Calculated properties

InAs [P63mc], inclusion of four cubically stacked layers on (0001), both faces together, repeated every 57 Å | HSE06 on r²SCAN geometries (remark: not checked against measurements; a shift away from the gap comes only from the repetition) | calculated band gap narrowing: 0.016 eV | valence band edge relative to the perfect crystal's: -0.007 eV | conduction band edge relative to the perfect crystal's: -0.023 eV
amorphous In-Ga-Zn oxide (In:Ga:Zn = 3:1:2), nearest metal to an H on metal at interstitial H (charge -1) | HSE06 ΔSCF on r²SCAN geometries (remark: not checked against measurements; a learned potential made the glass; without the cell's charged background, about 0.2 eV higher per unit of positive charge; some sites aren't minima in HSE06; some sites include a lasting rearrangement of the glass; most sites probably have a lower form) | core-level Ga 2p binding-energy shift (relative to its element's mean in the defect-free film, mean over 4 sites where that is Ga): -0.10 eV | core-level Ga 2p binding-energy shift (relative to its element's mean in the defect-free film, lowest of 4 sites where that is Ga): -0.36 eV | core-level Ga 2p binding-energy shift (relative to its element's mean in the defect-free film, highest of 4 sites where that is Ga): 0.21 eV | core-level Zn 2p binding-energy shift (relative to its element's mean in the defect-free film, mean over 10 sites where that is Zn): 0.01 eV | core-level Zn 2p binding-energy shift (relative to its element's mean in the defect-free film, lowest of 10 sites where that is Zn): -0.42 eV | core-level Zn 2p binding-energy shift (relative to its element's mean in the defect-free film, highest of 10 sites where that is Zn): 0.55 eV
wurtzite AlN with Li on 2.08% of the cation sites and Hf on 4.17% of the cation sites, stress-free, one quasi-random Al45Hf2LiN48 cell, single domain | LDA (remark: the same calculation in r2SCAN+rVV10 missed its lab check) | piezoelectric constant d33: 8.1 pm/V | piezoelectric constant d31: -3.2 pm/V | piezoelectric constant d15: -3.2 pm/V | piezoelectric constant d33,f of a clamped film (along c): 5.77 pm/V
O vacancy near the interfaces of Hf0.5Zr0.5O2 over SiO2 on Si(001), 0.8 Å into the amorphous SiO2 from interface 3, the second interface of SiO2 with Hf0.5Zr0.5O2, at a site bonded to 1 Hf + 1 Si + 1 Zr | HISS (remark: one site in one model; the defect moves or rebonds away from this site; not converged with the cell's size; the same calculation in HSE06 missed its lab check) | effective correlation energy U (charge +1): -1.04 eV
interstitial H in a stack of monoclinic HfO2(010) between TiN(001) electrodes with 3.7 more O per nm², 10.9 Å from the electrode's outer plane at interface 1, in the monoclinic HfO2, 9.4×10¹³ per cm² | r²SCAN (remark: one site in one model; includes a wider rearrangement of the stack; only one void was searched; not checked against measurements) | formation energy at the electrode's Fermi level (against H2 molecules): 1.02 eV
alpha-quartz SiO2 [P3221], phosphorus–magnesium defect pair (P_Si–Mg_Si), charge -1, C1 symmetry, local vibrational mode: the highest of 2, mainly a stretch of O-P | r²SCAN (remark: its lab check passed, but had no case like this; may lie within the host's longitudinal optical band) | harmonic wavenumber: 1293 cm-1 | harmonic wavenumber (¹⁸O in place of ¹⁶O at an O 1.47 Å from the defect's P): 1259 cm-1
the gas-phase dissociation AlH(OMe)2⁺ → AlH(OMe) + OCH3⁺ (rearranged) | ωB97M-V//ωB97X-D3(BJ) (remark: not checked against measurements) | dissociation energy at 0 K: 2.39 eV
InGaZnO4 (amorphous, low density, 5.53 g/cm³), O atom (neighbours Ga at 1.91 Å (which has 4 O), Zn at 1.91 Å (4 O), In at 2.05 Å (3 O); 2.42 Å from the defect) at an O vacancy holding one H (charge 0; as H on metal; the missing O was bonded to 3 In and 1 Ga; nearest metals Ga at 1.9 Å, In at 2.3 Å, In at 2.5 Å, In at 2.8 Å and In at 2.9 Å) | r²SCAN (remark: a learned potential made the glass; this form is never the stable one in HSE06) | net s spin on the atom (in its PAW sphere): 0.004 electrons | net p spin on the atom (in its PAW sphere): 0.070 electrons
bare monoclinic HfO2(-111) substrate, ordered monolayer of the carboxylic acid C11H5F17O2 (R-COOH → RCOO* + H*, R = 1H,1H,2H,2H-perfluorodecyl, H* on a surface anion), 3.44 molecules/nm², 3 per cell | rev-vdW-DF2 (remark: not checked against measurements) | reaction energy per molecule (from the uncoated surface and the gas, negative if favourable): -2.92 eV | reaction energy per area (from the uncoated surface and the gas, negative if favourable): -10.0 eV/nm²
SiO2 on 3C-SiC(001), model's 24 Si atoms bonded to four O in the amorphous SiO2 in a stack | PBEsol on HSE06 geometries (remark: atoms' shifts narrowly missed their lab check; one small model of the interface; the frozen core made Si's shifts 12% too large in test molecules; includes this model's interface dipole) | mean initial-state Si 2p binding-energy shift (relative to the mean line inside the 3C-SiC): 0.72 eV | lowest initial-state Si 2p binding-energy shift (relative to the mean line inside the 3C-SiC): 0.31 eV | highest initial-state Si 2p binding-energy shift (relative to the mean line inside the 3C-SiC): 1.15 eV
ligand-exchange intermediate for SnCl2(g) + BH3(g) → SnHCl(g) + BH2Cl(g), singlet state, old and new bonds both present | ωB97X-D3(BJ) | B-Cl distance (bond that the reaction forms): 1.97 Å | B-Cl Mayer bond order (bond that the reaction forms): 0.74
Si2 W1 [I4/mmm], brittle cleavage parallel to the (100) crystallographic plane, C11b, W–Si/W–Si cleavage, interplanar distance 1.61 Å at the cut | r²SCAN+rVV10 on r²SCAN geometries (remark: not checked against measurements) | relaxed work of separation (both faces together, in the 1×1 cell): 6.36 J/m² | rigid work of separation (both faces together, unrelaxed): 6.67 J/m² | peak traction (in rigid separation, estimated at r2SCAN's peak opening): 46.1 GPa
gaseous CF2=CFCH=CH2⁻, doublet, anion of: 1,1,2-trifluoro-1,3-butadiene | ωB97X-D3(BJ) | C-H bond length: 1.084 Å | shortest C-C bond length: 1.375 Å | longest C-C bond length: 1.415 Å | shortest C-F bond length: 1.381 Å | longest C-F bond length: 1.395 Å
w-AlN:In with In at 25% of cation sites, located in every other (0001) cation plane, σ = 0, Al36In12N48 cell, uniform +P → layered hexagonal → −P switching | GGA-PBEsol (remark: the same calculation in r2SCAN+rVV10 missed its lab check; real films switch at far lower fields) | intrinsic coercive field from the path's steepest slope (forward): 37.5 MV/cm | intrinsic coercive field from the path's steepest slope (backward): 37.5 MV/cm
Ca3Sn2O7 (Ruddlesden-Popper), orthorhombic Cmc2_1, stress-free, axes of the undistorted Ruddlesden-Popper cell, a ≤ b | GGA-PBEsol (remark: not checked against measurements) | mean polar displacement of Sn along a: 0.025 Å | mean polar displacement of Sn along b: 0.025 Å | mean polar displacement of Sn along c: 0.000 Å | ionic polarization from formal charges: 12.4 μC/cm²
amorphous In-Ga-Zn oxide (In:Ga:Zn = 1:1:2), random atom, defect-free | HSE06 ΔSCF on r²SCAN geometries (remark: not checked against measurements; a learned potential made the glass) | core-level O 1s binding-energy shift (relative to its element's mean in the defect-free film, mean over the 4 sites where it's bonded to 2 In, 1 Ga and 1 Zn): 0.10 eV | core-level O 1s binding-energy shift (relative to its element's mean in the defect-free film, mean over the 3 sites where it's bonded to 2 In and 2 Zn): -0.13 eV | core-level O 1s binding-energy shift (relative to its element's mean in the defect-free film, mean over the 7 sites where it's bonded to 1 In, 1 Ga and 1 Zn): -0.22 eV | core-level O 1s binding-energy shift (relative to its element's mean in the defect-free film, mean over the 4 sites where it's bonded to 1 In, 1 Ga and 2 Zn): -0.15 eV | core-level O 1s binding-energy shift (relative to its element's mean in the defect-free film, mean over the 8 sites where it's bonded to 1 In and 3 Zn): -0.18 eV | core-level O 1s binding-energy shift (relative to its element's mean in the defect-free film, mean over the 3 sites where it's bonded to 4 Zn): -0.05 eV
polar orthorhombic (Pca21) ZrO2 with Y on 6.25% of the cation sites and compensating vacancies on 1.56% of the O sites, clamped to the polar phase's (111) plane at 0% biaxial strain, in its own lowest orientation, one quasi-random Zr30Y2O63 cell | GGA-PBEsol (remark: not checked against measurements) | energy relative to the polar Pca21 film: 0.0 meV per formula unit
Ga/Ta co-substituted Pca2₁ HfO2 (Ga on 12.5% of cation sites, Ta on 12.5% of cation sites), fully relaxed, single Hf24Ga4Ta4O64 SQS | r²SCAN+rVV10 | effective coordination number of Ga: 5.4 | mean bond length of Ga: 2.008 Å | effective coordination number of Hf: 6.5 | mean bond length of Hf: 2.116 Å | effective coordination number of Ta: 6.4 | mean bond length of Ta: 2.032 Å
electron-impact cracking of La(SH)3 gas to La(SH)2⁺ + SH + 2e⁻ | r²SCAN-D4//ωB97X-D3(BJ) (remark: not checked against measurements) | thermochemical threshold energy at 0 K: 9.59 eV
stumpflite (PtSb), r2SCAN-optimized geometry | HSE06 | product ρλ of resistivity and mean free path (constant mean free path, along a): 11.1 ×10⁻¹⁶ Ω m² | product ρλ of resistivity and mean free path (constant mean free path, along c): 11.3 ×10⁻¹⁶ Ω m² | product ρλ of resistivity and mean free path (constant mean free path, from the conductivity's mean over directions): 11.2 ×10⁻¹⁶ Ω m²
GeSi3 [P-4m2], vanadium (V, which isn't a vacancy) on Si's site, an ordered alloy, on the 2g site with 2 Si + 2 Ge neighbours at a mean 2.38 Å | r²SCAN with HSE06 band edges (remark: such peaks were too low in GaN; this method missed its lab check on levels) | emission peak if radiative (electron capture at charge 0): 0.66 eV
Mo5 Si3 [I4/mcm], off-center N_Si, Si on Wyckoff site 8h | LAK + defect scattering theory (remark: not checked against measurements) | residual resistivity in the dilute limit (averaged over directions): 42.0 μΩ cm per at.%
gaseous ZrHF2⁻, singlet, anion of: difluorohydridozirconium | ωB97M-V//ωB97X-D3(BJ) | electronic energy of the triplet relative to the singlet: 0.15 eV
the gas-phase dissociative ionization e⁻ + Se(OH)(OiPr) → Se(OH)⁺ + OiPr + 2 e⁻ | ωB97M-V//ωB97X-D3(BJ) (remark: not checked against measurements) | thermochemical threshold energy at 0 K: 11.59 eV
gas-phase electron-impact dissociative ionization (AlI3)2 + e⁻ → AlI3⁺ + AlI3 + 2e⁻ | B2GP-PLYP-D3(BJ)//ωB97X-D3(BJ) (remark: not checked against measurements) | thermochemical threshold energy at 0 K: 10.51 eV
metathesis reaction TaF5 + Al(C2H5)3 → Ta(C2H5)F4 + Al(C2H5)2F in the gas phase | ωB97X-D3(BJ) | reaction entropy at 298 K and 1 bar: 20.9 J/(mol K) | zero-point contribution to the reaction enthalpy: 1.7 kJ/mol
Al2SiO5 in the amorphous state, one H2O molecule, one amorphous cell, at its Al3Si4O7 ring bottleneck, nearest atom 1.45 Å from the center in the gas-free matrix, minimum penetrant–matrix distance H–O 1.71 Å | r²SCAN+rVV10 (remark: a learned potential made the glass; for the intact gas, which may also react with the glass) | length of the hop over the barrier: 3.7 Å | largest net move of an atom of the glass in the hop over the barrier: 0.4 Å | barrier of that single hop from its shallower side (at coarser settings): 0.96 eV | barrier of that single hop from its deeper side (at coarser settings): 1.38 eV
H3O⁺-mediated Si–O bond hydrolysis in Si(OH)3–OSi(OH)3 (SiO2 cluster model) in aqueous solution, plus 3 explicit H2O, etchant conc. 1 M, proceeding associatively | DLPNO-CCSD(T)/CBS//B3LYP-D4 plus ωB97M-V/SMD solvation (remark: this method missed its lab check; probably too high, as the hydronium must stay beside the bond) | Gibbs energy barrier at 25 °C (largest rise from the reactants or any minimum reached first): 94.7 kJ/mol | log10 of the Eyring rate per bond in s⁻¹ (25 °C, 1 mol/L of etchant): -3.8
third intermediate in the aqueous cleavage of the Si-N bond of Si(NHSiH3)(NH2)2-NHSiH3 (a cluster model of silicon nitride) by HF, 3 further explicit waters, etchant at 1 mol/L, associative path; at this point: adduct | B3LYP-D4/C-PCM | Si-N distance (bond to the leaving group): 2.068 Å | Si-F distance (new bond): 1.721 Å | angle between the new bond and the bond to the leaving group: 179 degrees
clean tungsten (110) surface, reaction RuCpEt(CO)2 → Ru(C5H5)(CO)2* + Et* (RuCpEt(CO)2 = dicarbonyl(cyclopentadienyl)(ethyl)ruthenium), 1.13 nm² surface unit cell | r²SCAN+rVV10 (remark: not checked against measurements) | reaction energy (from the separated reactants to the adsorbed products, with the surface annealed): -5.75 eV
the reaction SiH2CH2CHCH2* → SiHCH2CHCH2* + H* on Si-terminated IrSi(011) (axes b < a < c) | rev-vdW-DF2 | Si-H distance in the transition state (breaking bond): 2.53 Å | magnitude of the transition state's imaginary frequency (rigid slab): 311 cm-1 | net Bader charge on the adsorbate in the transition state: 0.02 e | zero-point correction to the forward barrier: -0.06 eV
SiH4 adsorbed on Si-terminated tetragonal MoSi2(112) precovered with 16.9 Si per nm², 1.24 nm² cell | rev-vdW-DF2 (remark: the surface itself rearranges; the layer rearranges into a lower form than its reference; the layer has a lower arrangement that the search missed) | Si-H bond length within the adsorbate: 1.49 Å